First-principles data

When Fe3B7O13I boracite (F-43c) is calculated with hybrid DFT (HSE06), the calculated least direct gap is 3.93 eV and the calculated band gap with spin-orbit coupling is 3.91 eV.